Simulation summary

According to rSCAN, RbCsPtC2 (P3m1) has a calculated minimum direct energy gap of 1.371 eV.